| Formula | Symmetry | System | Method | Remark | Result |
|---|---|---|---|---|---|
| gallium aluminum arsenide Ga₃AlAs₄ | #160 | neutral Ga antisite on the Al site (GaAl) (site 2 of 2), 48-atom cell, μ_i = μ_i(pure element) | HSE06 hybrid DFT | doubtful: it includes the strain energy of another functional's geometry | formation enthalpy 0.33 eV |
| Ni-Au-Cu compound Ni₂AuCu₈ | #12 | (001) surface plane, d_slab = 16.5 Å | HSE06 hybrid DFT | doubtful: it includes the strain energy of another functional's geometry | specific surface energy 1.86 J/m² |
| magnesium copper antimonide MgCuSb | #36 | - | DFT-LDA | - | density of states N(E) averaged over approximately E_F ± 0.4 eV 0.172 states/eV per atom |
| TlSe-type InGaTe₂ | #140 | (100) surface plane, d_slab = 4.1 Å | PET-OMat-S (machine-learned potential) | - | specific surface energy 0.16 J/m² |
| MgMnF4 | C2/c | (001) surface, 7.3 Å film | r2SCAN meta-GGA | - | magnetic moment per atom 0.83 μB/atom |
| Ti2TaMo2 | R-3m | (0001) surface, 13.9 Å film | MACE-MPA-0 (machine-learned potential) | - | specific surface energy 2.26 J/m² |
| scandium titanium tin nitride Sc₂Ti₂Sn₂N | #139 | - | MACE-MPA-0 (machine-learned potential) | - | Hill-averaged shear modulus G_H 42.99 GPa; E_Hill 106.5 GPa; elastic tensor component C11 133.3 GPa; elastic tensor component C12 54.37 GPa; elastic tensor component C13 24.48 GPa; elastic tensor component C33 138.5 GPa |
| Sr5Ga2Sb | Fmmm | - | optB86b-vdW | - | density of states N(E) averaged over approximately E_F ± 0.4 eV 0.846 states/eV per atom |
| Ti-Fe-Zn compound Ti₄FeZn | #123 | (110) surface plane, d_slab = 8.3 Å | DFT (PBEsol) | - | magnetic moment per atom 0.12 μB/atom |
| PtS₂Cl₂ | #12 | - | SevenNet-l3i5+D3(BJ) (machine-learned potential) | doubtful: it relaxed to a cell whose proportions differ from the given one's by over 8% | bulk modulus 32 GPa |
| Ru-In-Pb compound RuInPb | #74 | - | DFT (PBEsol) | - | bulk modulus 100 GPa |
| Sr2Ca2SiGe | Imma | - | optPBE-vdW | - | bulk modulus 33 GPa |
| In₄Al₃P₂As₅ | #8 | neutral missing Al atom (VAl) (next to 1 As and 3 P), 56-atom cell, μ_i = μ_i(pure element) | DFT (PBEsol) | - | formation enthalpy 3.29 eV |
| silver zinc gallium telluride AgZnGaTe₃ | #8 | (010) surface plane, d_slab = 6.5 Å | HSE06 hybrid DFT | - | specific surface energy 0.25 J/m² |
| Cd₃ZnSTe₃ | #38 | neutral Zn antisite on the S site (ZnS), 32-atom host supercell | SOGGA | - | computed largest eigenvalue gap in the neighborhood of the Fermi level 0.279 eV; computed ε(lowest unoccupied) − ε(highest occupied) 0.279 eV |
| calcium indium gallium nitride Ca₂InGaN₂ | #99 | Ca-site Yb (YbCa) (site 1 of 2), on 1 of 8 sublattice sites | DFT (PBEsol) | doubtful: a missing or small moment may come from starting with too little spin, or none | density of states N(E) averaged over approximately E_F ± 0.4 eV 0.697 states/eV per atom |